1. the 180° domain wall on (11-20) in wurtzite Al0.167Sc0.417Ga0.417N, the armchair inversion boundary, one random arrangement of 240 sites: r²SCAN on r²SCAN+rVV10 geometries (remark: not checked against measurements) wall energy 211 mJ/m², mean ΔE_DW,mig (flat wall, single step) 149 mJ/m²
2. bare α-Al2O3(0001), Br atom (bonded to Al of the surface) of reacted HBr (split into Br (on Al) and H (on O)), coverage 0.73 per nm²: PBEsol ΔSCF on r²SCAN+rVV10 geometries (remark: not checked against measurements; other products may be lower) ΔBE(Br 3d5/2) vs. Br bonded to H in HBr(g) -3.38 eV
3. substitutional Ta at a site 4.6 Å below the W(100) surface: RPBE on rescaled rev-vdW-DF2 geometries (remark: the same calculation in rev-vdW-DF2 missed its lab check on pure metals) E_sub (Ta replacing W, solid Ta and W as references) -0.26 eV
4. the gas-phase reaction [GaPh3]2 → 2 GaPh3: a collision-limit estimate on ωB97M(2)//PBE0-D3(BJ) (remark: not checked against measurements; the dimer is a loose pair; at the collision or kT/h limit) upper bound on log10(k∞/s⁻¹) at 200 °C 13.0
5. Si, Al(Si)-Au(Si), charge +1, spin 1/2, about Cs symmetry, nucleus: Al with 3 Si at 2.42 to 2.44 Å and 1 Au at 2.56 Å, part of the defect, 3.98 Å from the atom with the most spin: DD-PBE0 on HSE06 geometries ²⁷Al quadrupolar coupling constant 17.0 MHz, spin density integrated over the atom's Voronoi cell 0.016 electrons
6. gas-phase oxidative addition Ru(CH3)Cp(CO) + HI → RuH(CH3)CpI(CO): r²SCAN-D4//ωB97X-D3(BJ) (remark: the same calculation in ωB97M-V missed its lab check on transition metals' reaction enthalpies) ΔH of reaction at 298 K -150.6 kJ mol⁻¹
7. SiO₂/GaN(1-100) interface with a nearby nitrogen vacancy, 6.2 Å from interface 2 on the GaN side, site with 4 Ga neighbors: TASK (remark: one site in one model; shallow levels aren't counted) thermodynamically stable charge state for E_F at the GaN valence band maximum 1 e, lowest-energy charge state with the Fermi level at the GaN CBM -1 e
8. am-InGaZnO₄, Ga atom (with a share of the trapped electrons; neighbours O at 1.86, 1.95 and 1.96 Å; nearest metal Zn at 2.80 Å; 3.11 Å from the defect) at an O vacancy holding one H (charge -1; as H on metal; the missing O was bonded to 2 Ga and 1 Zn; nearest metals Ga at 1.9 Å, Zn at 2.5 Å, Ga at 2.9 Å, Ga at 3.1 Å and In at 3.6 Å): LAK ΔSCF on r²SCAN geometries (remark: not checked against measurements; a learned potential made the glass; metals trap two of the electrons, and in HSE06 such forms are almost never as stable as charge +1; includes a lasting rearrangement of the glass; without the cell's charged background, about 0.2 eV higher per unit of positive charge) Ga 2p binding energy relative to the average for gallium in the defect-free film -0.48 eV
9. amorphous SiO₂ surface with an OH density of 4.1 nm⁻², reaction [C2F3O2]* + MoO2Cl2 → Cl* + [C2F3O2]MoO2Cl at a full inhibitor layer of CF3COOH (bound by CF3COOH + OH* → C2O2F3* + H2O; 3.4 per nm²), less one molecule per cell,, simulation cell cross-section 1.45 nm²: r²SCAN+rVV10 (remark: an unconfirmed saddle; one patch of a glass that a learned potential made; the slab has a lower form) atoms-in-molecules (AIM) charge of the reacting Si atom at the transition state 3.26 e, atoms-in-molecules (AIM) charge of the reacting O atom at the transition state -1.31 e, atoms-in-molecules (AIM) charge of the reacting Mo atom at the transition state 2.54 e, atoms-in-molecules (AIM) charge of the reacting Cl atom at the transition state -0.70 e
10. amorphous HfO₂ surface with an OH density of 6.7 nm⁻², reaction Ru(tmm)(CO)3 → Ru(tmm)(CO)2* + CO (Ru(tmm)(CO)3 = tricarbonyl(trimethylenemethane)ruthenium) at a full inhibitor layer of trimethoxy(propyl)silane (bound by Si(nPr)(OMe)3 + H* → SiC5H13O2* + CH4O; 2.5 per nm²), 1.19 nm² slab cell, gas phase at 10 Pa: transition-state theory on ωB97M-V//r²SCAN+rVV10 (remark: not checked against measurements; from a constrained structure, not a true saddle; one patch of a glass that a learned potential made; with estimated vibrations) log k (base 10, k in s⁻¹) for the surface reaction from the adsorbed state at 250 °C -35.7
11. elementary step Ta(CH₃)₃Cl* + Al(CH₃)₂Cl₂* → Ta(CH₃)₄Cl* + Al(CH₃)Cl₂* on Al-terminated Al₃Ta(110): r²SCAN+rVV10//rev-vdW-DF2 (remark: the same calculation in rev-vdW-DF2 missed its lab check; the saddle is only one stage's, and another may be higher; DFT didn't follow the whole path) activation barrier with respect to the separately adsorbed reactants 1.93 eV
12. fluorinated beta-Ga₂O₃(010), 11.6 F/nm², ligand transfer F* + TiCl4 → Cl* + TiFCl3, which hands Cl to a top Ga atom (originally bonded to 3 F and 2 O; already with 1 Cl in place of as many F), 1.37 nm^2 surface supercell: RPBE//r²SCAN+rVV10 (remark: r2SCAN+rVV10 missed its lab check on barriers; a higher saddle may lie on the way; a lower path may exist; the surface is metastable, as it has a lower form) activation energy E_a, referenced to the adsorbed state 1.17 eV, transition-state energy vs. reactants at infinite separation 1.27 eV, transition-state energy relative to the adsorbed products 0.34 eV
13. interfacial C at coincident Rh(111)/TiN(001), 1 solute per 1.00 nm², 16:11 surface unit cell match, twist angle 4.3°, TiN strain 2.4% and -0.8%: RPBE (remark: the same calculation in r2SCAN missed its lab check; an idealized interface, with no sites tried inside the TiN) change in ideal work of separation per segregant atom, Rice-Wang thermodynamic model, segregant on the TiN fracture surface (negative if embrittling) 1.91 eV
14. the reaction SiFI2* → SiFI* + I* on Ni-terminated δ-Ni2Si(100) (axes b < a < c): harmonic transition-state theory on r²SCAN+rVV10//rev-vdW-DF2 (remark: the same calculation in rev-vdW-DF2 missed its lab check on barriers; no saddle, as the path falls straight to the products) log10 of the forward rate constant in s⁻¹ at 200 °C 11.3, log10 of the forward rate constant in s⁻¹ at 300 °C 11.5, log10 of the forward rate constant in s⁻¹ at 400 °C 11.6
15. unimolecular gas-phase decomposition of Co(OAc)₂ to Co(OAc) + OAc: ωB97M-V//ωB97X-D3(BJ) (remark: not checked against measurements) bond dissociation energy (BDE) at 0 K 4.88 eV
16. wurtzite ZnO with 25% Sr on the cation sublattice, zero stress, one Zn₃₆Sr₁₂O₄₈ special quasirandom structure (SQS): r²SCAN+rVV10 (remark: not checked against measurements) open-circuit longitudinal sound velocity along the c axis 5.51 km s⁻¹
17. attack of H₃PO₄(aq) that breaks the Si–N bond of Si(NH₂)₃-NH₂ (a cluster representing silicon nitride), 3 added explicit waters, c(etchant) = 1 mol/L, along the associative path: ωB97M-V/SMD//B3LYP-D4 (remark: this method missed its lab check) free-energy change at 25 °C on going from the isolated reactants to the third transition state (formation of the Si-O bond) -41.7 kJ mol⁻¹, ΔG_IM4 relative to the sum of the isolated reactants (adduct, T = 25 °C) -76.9 kJ mol⁻¹, Gibbs free energy of the fourth transition state (Si-N bond cleavage) relative to the separated reactants at 25 °C -44.7 kJ mol⁻¹, Gibbs free energy of the product complex relative to the separated reactants at 25 °C -79.8 kJ mol⁻¹
18. polycrystalline fluorite CoSi2 interconnect line with no liner, trench aspect ratio (depth:width) of 2, 295 K, walls fully diffuse, grain size = linewidth: r²SCAN + a Boltzmann-Landauer line model (remark: not checked against measurements; some of the line model's inputs missed their lab checks; the grain boundaries' resistance may not be converged; a grain boundary is taken without spin, though a magnetic state lies lower; the grain boundaries' resistance may depend on the cell) resistivity added by grain-boundary scattering (10 nm wide trench) 23.5 μΩ cm, resistivity added by grain-boundary scattering (20 nm wide trench) 11.7 μΩ cm
19. amorphous indium gallium zinc oxide with an atomic ratio of In:Ga:Zn = 2:3:1, Zn atom (bonded to 4 O at 1.93 to 2.05 Å), non-defective cell, melt-quench realization 2: HSE06 on r²SCAN geometries (remark: such values missed their lab check; a learned potential made the glass) C_Q (e²qQ/h) of ⁶⁷Zn 22.9 MHz
20. the gas-phase ion-pair formation e⁻ + CoBr(CO)2 → Co(CO)2⁺ + Br⁻ + e⁻: B2GP-PLYP-D3(BJ)//ωB97X-D3(BJ) (remark: not checked against measurements) thermodynamic threshold energy at 0 K 6.98 eV
21. Ge–N bond scission by H₃PO₄(aq) in the Ge(OH)₃-NHGe(OH)₃ cluster model of an oxidized Ge nitride surface, 3 added explicit waters, c(etchant) = 1 mol/L, along the associative path: ωB97M-V/C-PCM//B3LYP-D4 (remark: this method missed its lab check) activation free energy at 25 °C (largest rise from the reactants or any earlier minimum) 29.0 kJ mol⁻¹, decadic logarithm of the Eyring–Polanyi rate per bond in s⁻¹ at 25 °C with etchant at 1 mol dm⁻³ 7.7
22. clean Mo(110) surface, reaction [C2H5O]* + Hf(NMe2)4 → NMe2* + [C2H5O]Hf(NMe2)3 (Hf(NMe2)4 = tetrakis(dimethylamido)hafnium) at a full inhibitor layer of ethanol (bound by EtOH → C2H5O* + ½ H2; 5.9 per nm²), less one molecule per cell,, simulation cell cross-section 1.54 nm²: rev-vdW-DF2//r²SCAN+rVV10 (remark: not checked against measurements; the reference layer relaxed to a lower form; the top may be a constrained point on the way into the layer) E_TS − E(separated reactants) 2.14 eV
23. bare Cu(111), reaction Ru(tmm)(CO)3 → Ru(tmm)(CO)2* + CO* (Ru(tmm)(CO)3 = tricarbonyl(trimethylenemethane)ruthenium) at a full inhibitor layer of pyridine (bound by pyridine → C5H4N* + ½ H2; 4.7 per nm²), 1.48 nm² cell: rev-vdW-DF2//r²SCAN+rVV10 (remark: not checked against measurements; a surface atom is drawn up, over an unknown barrier) E(adsorbed products) − E(separated reactants) 1.74 eV
24. clean Ru(0001) surface, reaction Ru(C6H6)(chd) → C12H13Ru* + H* (by C-H scission; Ru(C6H6)(chd) = (benzene)(1,3-cyclohexadiene)ruthenium) at a full inhibitor layer of acetic acid (bound by AcOH → C2H3O2* + ½ H2; 7.6 per nm²), less one molecule per cell,, 1.57 nm² slab cell, gas phase at 10 Pa: transition-state theory on rev-vdW-DF2//r²SCAN+rVV10 (remark: not checked against measurements; with estimated vibrations) Arrhenius activation energy for reaction from the adsorbed state (250 °C) 2.36 eV, log k (base 10, k in s⁻¹) for the surface reaction from the adsorbed state at 250 °C -9.9, log10 of the rate constant of the reverse reaction in s⁻¹ at 250 °C 8.7, log10 of the reactive uptake coefficient at 250 °C -24.6
25. Ir(Me-amd)(CO) + NH₃ → IrH(Me-amd)(NH₂)(CO) (oxidative addition, gas phase), Me-amd: N,N'-dimethylacetamidinate: transition-state theory with Eckart tunneling on PW6B95-D3(BJ)//ωB97X-D3(BJ) (remark: the same calculation in ωB97M-V missed its lab check on rates; overstated, as the saddle lies below the reactants; may be far slower at low pressure) log10 of the bimolecular rate constant in cm³/(molecule·s) at 100 °C (high-pressure limit) -9.3, log10 of the bimolecular rate constant in cm³/(molecule·s) at 200 °C (high-pressure limit) -9.6, log10 of the bimolecular rate constant in cm³/(molecule·s) at 300 °C (high-pressure limit) -10.2, log10 of the bimolecular rate constant in cm³/(molecule·s) at 400 °C (high-pressure limit) -10.6
26. amorphous ternary oxide containing gallium and zinc in a mole ratio of 1 to 2, Ga atom (bonded to 4 O; 2.80 Å from the defect) at interstitial H (charge +1; as a hydroxyl; nearest metals Ga at 2.4 Å, Zn at 2.5 Å, Zn at 2.6 Å, Ga at 2.8 Å and Zn at 3.1 Å): HSE06 on r²SCAN geometries (remark: such values missed their lab check; a learned potential made the glass) ⁷¹Ga quadrupolar coupling constant C_Q -9.4 MHz
27. monoclinic (P21/c) HfO2 with Y on 6.25% of the cation sites, Sc on 6.25% of the cation sites and compensating vacancies on 3.12% of the O sites, stress-free, one quasi-random Hf28Y2Sc2O62 cell: DFT (LDA) (remark: not checked against measurements) energy difference from the polar Pca2_1 phase, E − E(Pca2_1) -37.5 meV per formula unit
28. reaction [Ru(C₂H₃N₃)(H₂O)₅]²⁺ ⇌ [Ru(C₂H₂N₃)(H₂O)₅]⁺ + H⁺ in aqueous solution, ligand, in any protonation state: 1,2,4-triazole: r²SCAN-D4/SMD//B3LYP-D4 with no outer waters and a literature proton hydration energy (remark: the same calculation in ωB97M-V/SMD missed its lab check; the method's mean absolute error on like measurements is 4.0 log units) pK_a at 25 °C 6.7
29. zb-GaN:Mg,Ti with Mg on 4.17% and Ti on 4.17% of cation sites, zero stress, one Ga₄₄Mg₂Ti₂N₄₈ special quasirandom structure (SQS): DFT (r2SCAN) (remark: not checked against measurements) a-axis lattice constant 4.511 Å
30. Cu2O(100) with 5.6 bridging OH per nm² (a model of copper's native oxide), reaction Mo(cht)(CO)3 → C10H7MoO3* + H* (by C-H scission; Mo(cht)(CO)3 = tricarbonyl(cycloheptatriene)molybdenum), 1.43 nm² cell, gas at 10 Pa: transition-state theory on HSE06-D3(BJ)//r²SCAN+rVV10 (remark: r2SCAN+rVV10 missed its lab check on sticking probabilities; with estimated vibrations) log k (base 10, k in s⁻¹) for the surface reaction from the adsorbed state at 250 °C -3.3
31. interstitial O₂ molecule in a-InGaZnO of composition In:Ga:Zn = 2:1:3, at a site beside a void where it rests at charge 0 as a triplet O2 molecule, with O bonded to Zn at 2.32 Å, and O bonded to Zn at 2.35 Å: DD-PBE0 (remark: a learned potential made the glass; not checked against measurements, and a related check on crystals missed; one site in one model) charge-state transition level (-/2-) under the CBM 1.23 eV
32. TaN (#187), vacancy-assisted Ni migration, N-site substitutional–vacancy pair, vacancy also on the N site: PBEsol on r²SCAN geometries (remark: not checked against measurements; activation energies built on it missed their lab check) activation energy for migration within the (001) plane 2.91 eV, upper bound on the 3D migration barrier 5.76 eV, highest transition-state energy among the impurity hops, referenced to the ground-state impurity–vacancy complex 0.46 eV